compound; system; method; remark; result
unsaturated bond on a Si atom bonded to three C atoms, close to the interface of SiO₂ on 4H-SiC(112̄0); 0.8 Å into the 4H-SiC from interface 1, total charge 0, reaction: Si-H + H2O → Si-OH + H2; HSE06; "one path at one site in one model; more than one step, with one saddle converged; the products have a lower arrangement; not checked against measurements"; back-reaction barrier, Eb,rev 0.40 eV
β-Si₃N₄(0001) with a mixed termination of 6.0 NH and 6.0 Cl per nm²; etch step (*N)2(*NH)SiCl + HCl(g) → (*N)(*NH)SiCl2 + *NH (HCl breaking the Si-N back bond (to *N)), A_cell = 1.50 nm²; HSE06-D3(BJ)//r2SCAN+rVV10; "r2SCAN+rVV10 missed its lab check on barriers; a higher saddle may lie on the way; the product is barely a minimum; the saddle covers only a later part of the step; the saddle covers only part of the step; the saddle may be that of another motion"; back-reaction barrier 0.01 eV
bare GaAs(001)-c(4×4) (β structure); reaction NH3(g) → NH2* + H* (dissociative adsorption) at the two atoms of one dimer (bare As and bare As), dimer at the centre of its block, simulation cell of 1.28 nm²; HSE06-D3(BJ)//r2SCAN+rVV10; "r2SCAN+rVV10 missed its lab check on barriers; other bonds change too"; reverse barrier height Eb,rev 0.56 eV
Si dangling bond back-bonded to three O atoms near the interface of SiO₂ on Si₀.₇₅Ge₀.₂₅(001) strained to Si; 3.6 Å into the amorphous SiO2 from interface 2, total charge 0, reaction: Si-H + NH3 → Si-NH2 + H2; r²SCAN; "one path at one site in one model; the products have a lower arrangement; not checked against measurements"; back-reaction barrier, Eb,rev 1.69 eV
In₂O₃(111) (bixbyite, Ia-3, fluorinated surface, 3.4 F/nm²); "ligand transfer F* + Al(CH3)3 → CH3* + AlF(CH3)2, which hands CH3 to a top In atom (originally bonded to 3 O and 3 F; already with 2 CH3 in place of as many F; already 2.7 Å from its original site), 1.78 nm² slab cell"; r2SCAN+rVV10; "this method missed its lab check on barriers; a higher saddle may lie on the way; other bonds change too"; reverse activation barrier relative to the adsorbed products 2.37 eV
As dangling bond with one As, one Ga and one In back-bond near the Al₂O₃/As-terminated In₀.₅Ga₀.₅As(001) interface; 1.4 Å into the In0.5Ga0.5As from interface 2, the lower As-terminated (001) face of In0.5Ga0.5As against Al2O3, total charge 0, reaction: among the atoms of As-Cl + H2O, a step that breaks As-Cl, Al-O, Al-O and O-H and forms As-O, O-H, O-Al, Al-Cl and Al-O; HSE06; "one path at one site in one model; a more direct path may be much lower; an end point may not be fully relaxed; the climb out of an intermediate well exceeds this barrier; more than one step, with one saddle converged; not checked against measurements"; back-reaction barrier, Eb,rev 0.48 eV
fluorinated wurtzite ZnO(0001), with 5.6 bridging F per nm²; etch step *ZnF2 + *O + HF(g) + H2O(g) → *ZnF2-F + *O-H + H2O(g), where F is shared with Zn and Zn (HF splitting its H-F bond over ZnF2 and O, with H2O as the proton's relay), 1.08 nm² slab cell; rev-vdW-DF2//r2SCAN+rVV10; "not checked against measurements; a higher saddle may lie on the way; other bonds change too; the barrier may be largely the molecule's release from another site; the polar slab has an unscreened field; the product isn't quite the equation's"; reverse activation barrier relative to the adsorbed products 0.93 eV
(101)-oriented alpha-cristobalite SiO₂ with a silanol number of 4.9 OH/nm2 (all single silanols); "reaction Ge-O-H* + SiH3(NiPr2) → Ge-O-SiH3* + HNiPr2 (next cycle's ligand exchange; following O-H* + GeCl4 → O-GeCl3* + HCl and then O-GeCl3* + H2O → O-GeCl2(OH)* + HCl and then O-GeCl2(OH)* + H2O → O-GeCl(OH)2* + HCl and then O-GeCl(OH)2* + H2O → O-Ge(OH)3* + HCl; the grafted Ge is bonded to one O of the surface), A_cell = 1.63 nm²"; RPBE//r2SCAN+rVV10; "r2SCAN+rVV10 missed its lab check on barriers; a higher saddle may lie on the way; the saddle covers only a later part of the step; the saddle covers only part of the step"; activation barrier for the reverse reaction, starting from the adsorbed products 0.87 eV
unmodified anatase TiO₂(001); etch step CH3F(g) → CH3 (on 1 O) + F (on 1 Ti), with the surface's Ti-O parted (CH3F breaking its C-F bond), 1.28 nm² slab cell; rev-vdW-DF2//r2SCAN+rVV10; "not checked against measurements; a higher saddle may lie on the way; the saddle covers only a later part of the step; the saddle covers only part of the step; the surface is metastable, as it has a lower form"; transition-state energy relative to the final state, ETS − EFS 2.94 eV
Si0.5Ge0.5(100)-(2×1), with one Cl on each dimer atom; "etch step (*Ge)GeCl3 + HCl(g) → *GeH + GeCl4(g) (HCl breaking the last Ge-Ge back bond; once the site has reacted with 2 Cl2), at the Ge that starts bonded to Cl at 2.17, Cl at 2.17, Cl at 2.18 and Ge at 2.57 Å, whose 2.57 Å bond breaks, 1.22 nm² cell"; rev-vdW-DF2//r2SCAN+rVV10; "r2SCAN+rVV10 missed its lab check on barriers; includes the strain of a crowded layer; may include the relief of strain in an etched pit; one random arrangement of the alloy"; Ea,rev (from adsorbed products) 1.95 eV
As• site back-bonded to two Ga and one As, near the interface of Al₂O₃ grown on As-terminated GaAs(001); 1.6 Å into the GaAs from interface 2, the lower As-terminated (001) face of GaAs against Al2O3, total charge 0, reaction: As-H + H′2 → As-H′ + HH′; HISS; "one path at one site in one model; an end point may not be fully relaxed; more than one step, with one saddle converged; the path dips below its end; not checked against measurements"; back-reaction barrier, Eb,rev 1.00 eV
near-interface Si dangling bond with three O back-bonds at SiO₂/Si(001); 3.1 Å into the amorphous SiO2 from interface 1, total charge 0, reaction: Si• + NH3 → Si-NH2 + H; RPBE; "one path at one site in one model; the bonds that change differ from those named; the products have a lower arrangement; not checked against measurements"; back-reaction barrier, Eb,rev 0.12 eV
hydrogen-terminated silicon (110) with one Si-H bond per top-layer atom; "etch step (*Si)SiCl3 → *SiCl + SiCl2(g) (SiCl2 leaving; once the site has reacted with 2 HCl), A_cell = 1.25 nm²"; HSE06-D3(BJ)//r2SCAN+rVV10 with a CCSD(T) cluster correction; "r2SCAN+rVV10 missed its lab check on barriers; a higher saddle may lie on the way; a lower path may exist; may include the relief of strain in an etched pit; other bonds change too"; Ea,rev (from adsorbed products) 1.64 eV
a Ge dangling bond (backed by two Ge and one Si) near the interface of SiO2 on relaxed Si0.25Ge0.75(001); 0.5 Å into the Si0.25Ge0.75 from interface 2, total charge 0, reaction: Ge• + NH3 → Ge-NH2 + H; LC-ωPBE; "one path at one site in one model; the bonds that change differ from those named; the released atom ends up bonded, not free; an end point may not be fully relaxed; not checked against measurements"; back-reaction barrier, Eb,rev 0.74 eV
H-precovered InN(0001); "reaction NH3(g) + H* → NH2* + H2(g) (exchange with a surface group; the molecule's H atom bonds to the surface group's H atom, and the rest of the molecule stays on the surface) at a surface In atom, 0.75 ML H coverage, 1.30 nm² surface cell"; ωB97M-V//r2SCAN+rVV10; "not checked against measurements; a higher saddle may lie on the way; the barrier may be largely the molecule's release from another site; the saddle covers only a later part of the step; the saddle covers only part of the step; the saddle may be that of another motion"; Ea,rev (from adsorbed products) 0.34 eV
H-covered AlN(0001); "reaction H2O(g) + H* → OH* + H2(g) (exchange with a surface group; the molecule's H atom bonds to the surface group's H atom, and the rest of the molecule stays on the surface) at a surface Al atom, H on three top atoms in four, 1.00 nm² cell"; rev-vdW-DF2//r2SCAN+rVV10; "not checked against measurements; a higher saddle may lie on the way; the saddle covers only a later part of the step; the saddle covers only part of the step; the saddle may be that of another motion"; Ea,rev (from adsorbed products) 0.10 eV
α-phase Al₂O₃(0001) surface after hydroxylation, with an areal density of bridging OH of 15.3 nm⁻²; reaction O-H* + VOCl3 → O-VOCl2* + HCl (first ligand exchange), in-plane supercell area 1.37 nm²; ωB97M-V//r2SCAN+rVV10; "r2SCAN+rVV10 missed its lab check on barriers; a higher saddle may lie on the way; the saddle covers only a later part of the step; the saddle covers only part of the step"; Ea,rev (from adsorbed products) 0.35 eV
pristine TiN(100) surface; reaction Zr(NEtMe)4 → Zr(NEtMe)3* + NEtMe* (dissociative adsorption), in-plane supercell area 1.16 nm²; r2SCAN+rVV10; "this method missed its lab check on barriers; a higher saddle may lie on the way; crowded by its periodic images; the saddle covers only a later part of the step; the saddle covers only part of the step"; reverse barrier height Eb,rev 0.54 eV